First-principles data

crystal, space group, method, result
Cu2MnCr3S8, Pmna, r2SCAN meta-GGA, 3p orbital population per S atom (occupied states) 4.7; barycentre of the filled part of the S 3p band referenced to the Fermi energy -3.50 eV
Rb3La2PuTe6, C2/m, r2SCAN+rVV10, Pu magnetic moment 4.98 μ_B
Mn3Rb2S4, "Ibam, No. 72", r2SCAN+rVV10 shifted to the HSE06 gap, optical absorption edge at 1 μm⁻¹ (direct transitions only) 3.60 eV; theoretical onset energy in excess of the band gap Eg 0.17 eV; optical absorption edge at 10 μm⁻¹ (direct transitions only) 4.05 eV; direct optical absorption coefficient α at λ = 589 nm 0.00 per μm; photovoltaic efficiency limit of a 0.5 μm film from direct optical transitions 0.9 %
VCr3, Immm, r2SCAN meta-GGA, elastic stiffness constant C11 312 GPa; elastic stiffness constant C12 42.6 GPa; elastic stiffness constant C13 31.4 GPa; elastic stiffness constant C22 207 GPa; elastic stiffness constant C23 72.2 GPa; elastic stiffness constant C33 214 GPa
GaIr2, "Cmc21, No. 36", r2SCAN meta-GGA, N_5d(EF) of Ir in states/(eV·Ir atom) 1.06; N_4s(EF) of Ga in states/(eV·Ga atom) 0.035; N_4p(EF) of Ga in states/(eV·Ga atom) 0.12
AlTe4Zn2, "P-42m, No. 111", r2SCAN+rVV10, width of the energy range where the principal components of Re ε differ in sign 0.00 eV; avg. Im ε_inter for λ from 800 to 2500 nm 4.7
ScZn2Zr6, "C2/m, No. 12", r2SCAN meta-GGA, imaginary dielectric function ε2 (interband only) at 0.5 eV 85; imaginary dielectric function ε2 (interband only) at 0.75 eV 51; imaginary dielectric function ε2 (interband only) at 1 eV 37; imaginary dielectric function ε2 (interband only) at 1.25 eV 31; imaginary dielectric function ε2 (interband only) at 1.5 eV 31; imaginary dielectric function ε2 (interband only) at 2 eV 23
CaK4O14Si4U, "P-4n2, No. 118", r2SCAN meta-GGA, formation energy -2.94 eV per atom
BaGeP, Pmma, r2SCAN+rVV10, Vzz(Ba) 8.71 ×10²¹ V/m²; asymmetry parameter of the electric field gradient at Ba 0.65; Ba quadrupolar coupling constant CQ (absolute value) 49.7 MHz; maximum barium nuclear quadrupole resonance (NQR) frequency 26.5 MHz; Vzz(Ge) -15.5 ×10²¹ V/m²; asymmetry parameter of the electric field gradient at Ge 0.29
AuCuLaMg, "F-43m, No. 216", r2SCAN meta-GGA, CIELAB lightness L* 80; a* (CIELAB colour) 2; b* 11; CIELAB chroma 11
CuGaTa, "Amm2, No. 38", r2SCAN meta-GGA, real part ε1 of the complex permittivity for 633 nm light -3.2; ε″(633 nm) 22
B2Cr2Fe, "Cmmm, No. 65", r2SCAN meta-GGA, formation energy -0.28 eV per atom
CaAg2(SeO3)2, C2/m, r2SCAN meta-GGA, valence-band hole effective mass at an angle of 11° to the reciprocal axis c* 1.0 mₑ; mh* (11° from a) 2.5 mₑ; hole effective mass along [010] 14 mₑ
Sr3H5At, Cmcm, r2SCAN shifted to the HSE06 gap, refractive index na at 589 nm 2.12; refractive index n along [010] at λ = 589 nm 2.14; refractive index at 589 nm for light polarized along c 2.15
AlCa2O6Ta, "C2/m, No. 12", HSE06 hybrid DFT, theoretical band gap Eg 5.52 eV
AlCuHf, "Imm2, No. 44", r2SCAN meta-GGA, volume-normalised absorption cross-section of a small spherical particle in water over 400–700 nm 17 μm²/μm³; volume-normalised absorption cross-section of a small spherical particle in water over 700–1350 nm 6.3 μm²/μm³
Fe2MoO4, "C2/m, No. 12", r2SCAN+U, electron effective mass me* at 8° to [10−1] 5.6 mₑ; effective electron mass in the b direction 7.4 mₑ; electron effective mass me* at 28° to [101] 12 mₑ
Na3MnV2Se6, C2/m, r2SCAN meta-GGA, N_3d(EF) of Mn in states/(eV·Mn atom) 0.20; N_3d(EF) of V in states/(eV·V atom) 0.82; N_4p(EF) of Se in states/(eV·Se atom) 0.21
Bi2Br9Cs3, "P-3m1, No. 164", r2SCAN+rVV10, Br 4p-band center vs. VBM (occupied states) -1.59 eV
V2OF7, Cm, r2SCAN+U+rVV10, mean net atomic charge of V from Bader analysis 2.41 e; mean net atomic charge of O from Bader analysis -0.66 e; mean net atomic charge of F from Bader analysis -0.59 e
EuNb2O11V2, "R-3m, No. 166", r2SCAN meta-GGA, mean net atomic charge of Eu from Bader analysis 1.86 e; mean net atomic charge of Nb from Bader analysis 2.92 e; mean net atomic charge of V from Bader analysis 2.27 e; mean net atomic charge of O from Bader analysis -1.11 e
Mg(VO)2(PO4)2, C2, r2SCAN+U, average on-site plus induced spin moment μs per V 1 μ_B
SiW, "P213, No. 198", r2SCAN meta-GGA, elastic stiffness constant C11 438 GPa; elastic stiffness constant C12 154 GPa; elastic stiffness constant C44 143 GPa
Bi2Cs5Pt, "R-3m, No. 166", r2SCAN+rVV10, minimum platinum–bismuth bond distance d_min 2.66 angstrom; minimum cesium–platinum bond distance d_min 3.76 angstrom; minimum cesium–bismuth bond distance d_min 3.78 angstrom; Cs–Cs nearest-neighbor distance 3.94 angstrom
BaNOY, "Pca21, No. 29", r2SCAN meta-GGA, theoretical band gap Eg 2.20 eV
ThPt4Ge12, Im-3, r2SCAN meta-GGA, shear modulus 32.8 GPa; Young's modulus 90.4 GPa; Poisson's ratio 0.38; crystallographic density Dx 9.74 g/cm^3; bulk modulus B 125 GPa; universal anisotropy index A^U 0.60
SnC5ONH4SCl, "P-1, No. 2", r2SCAN+rVV10 shifted to the HSE06 gap, RI at 589 nm (41° from the c axis) 1.86; n(589 nm) at 28° from the a axis 2.19; principal refractive index at 589 nm (49° from b) 2.26
Mn3O16Sb2Ti3, "P1, No. 1", r2SCAN+U, elastic stiffness constant C44 51.0 GPa; elastic stiffness constant C55 52.2 GPa; elastic stiffness constant C66 66.9 GPa; elastic stiffness constant C14 -2.2 GPa; elastic stiffness constant C15 8.5 GPa; elastic stiffness constant C16 -0.8 GPa
YScAs2, R-3m, r2SCAN meta-GGA, formation energy -1.69 eV per atom
Mg6IrIn2, P-62m, r2SCAN meta-GGA, mean Bader atomic volume of magnesium 7.6 Å^3; mean Bader atomic volume of iridium 48.8 Å^3; mean Bader atomic volume of indium 45.7 Å^3
Ag3Br8Mn, "C2/m, No. 12", r2SCAN+U+rVV10, g(EF) 0.46 per eV per atom
AsGaRu2, "P4/mmm, No. 123", r2SCAN meta-GGA, plasma frequency 6.32 eV; √⟨v_F²⟩ 9.71 ×10⁵ m/s; λ × ρ0 12.2 ×10⁻¹⁶ Ω m²; lowest free-carrier plasma energy 5.37 eV; maximum plasma frequency 6.74 eV; best-axis ρλ 10.7 ×10⁻¹⁶ Ω m²